Simulation summary

We ran MACE-MPA-0 (machine-learned potential) on orthorhombic intermetallic TiFeCoNi (Pmm2) (remark: without LO-TO splitting) and found that its maximum zone-center phonon frequency (no LO-TO splitting) is 266 cm⁻¹. We ran MACE-MPA-0+D3(BJ) (machine-learned potential) on monoclinic ordered MoSe0.25S1.75 (Cm) (+1.5% biaxial strain parallel to (001)) and found that its V/N is 18.4 Å^3/atom.